Simulation summary

[r2SCAN meta-GGA] 3C-SiC, hydrogen at an interstitial site adjacent to hydrogen at an interstitial site, 3C polytype, charge 0, Cs symmetry, atom: the defect's H nearest to C, with 1 C and 1 Si as neighbours: on-site force constant along the stiffest axis (all other atoms fixed) = 37.3 eV/Å², on-site IFC (intermediate axis, other atoms fixed) = 0.82 eV/Å², on-site IFC (softest axis, other atoms fixed) = 0.70 eV/Å², decrease in harmonic zero-point energy on replacing hydrogen with deuterium = 70 meV
[r2SCAN meta-GGA] alpha-quartz SiO2 [P3221, no. 154], tin-for-silicon substitution adjacent to an aluminum-for-silicon substitution, charge 0, C1 symmetry, atom: the defect's Al, with 4 O as neighbours: on-site force constant along the stiffest axis (all other atoms fixed) = 36.7 eV/Å², on-site IFC (intermediate axis, other atoms fixed) = 25.5 eV/Å², on-site IFC (softest axis, other atoms fixed) = 15.0 eV/Å²
[r2SCAN meta-GGA] hafnon (HfSiO4), hydrogen at an interstitial site adjacent to an oxygen-site vacancy, charge -2, C1 symmetry, atom: the defect's H, with 2 Hf, 1 Si and 1 O as neighbours: on-site force constant along the stiffest axis (all other atoms fixed) = 10.9 eV/Å², on-site IFC (intermediate axis, other atoms fixed) = 4.13 eV/Å², on-site IFC (softest axis, other atoms fixed) = 3.08 eV/Å², decrease in harmonic zero-point energy on replacing hydrogen with deuterium = 66 meV
[r2SCAN meta-GGA] hexagonal La2O3 [P-3m1], Y on La's site next to interstitial O, charge +2, at a 4-fold site of O, C1 symmetry, atom: the other of the defect's two O, with 1 O, 1 Y and 3 La as neighbours (remark: the structure may be metastable in r2SCAN): on-site force constant along the stiffest axis (all other atoms fixed) = 25.5 eV/Å², on-site IFC (intermediate axis, other atoms fixed) = 10.2 eV/Å², on-site IFC (softest axis, other atoms fixed) = 1.76 eV/Å²